CuPN2 in I-42d
functional: r2SCAN+rVV10
ρ: 5.36 g/cm^3
energy relative to competing phases: -14 meV per atom
energy of cohesion: 4.64 eV per atom

NaBaMgAg in P4/nmm
functional: r2SCAN
energy relative to competing phases: 8 meV per atom
DOS(E_F): 0.48 per eV per atom

Ag3TeI in R3
functional: r2SCAN+rVV10
ΔE_f: -0.13 eV per atom

BaPb3ZnF10 in I4mm
functional: r2SCAN
ρ: 7.16 g/cm^3
energy relative to competing phases: 7 meV per atom
energy of cohesion: 4.28 eV per atom

Ca2SmMg4Ge4 in Immm
functional: r2SCAN
ρ: 4.20 g/cm^3
energy relative to competing phases: 38 meV per atom
DOS(E_F): 0.18 per eV per atom

Li3TeI in P-3m1
functional: r2SCAN+rVV10
ρ: 3.43 g/cm^3
energy relative to competing phases: 33 meV per atom
energy of cohesion: 2.98 eV per atom

Na2BaTe2 in P-3m1
functional: r2SCAN+rVV10
calculated electronic band gap: 2.83 eV

IrTeSe in Pnma
functional: r2SCAN
total magnetic moment per atom: 0.00 μ_B/atom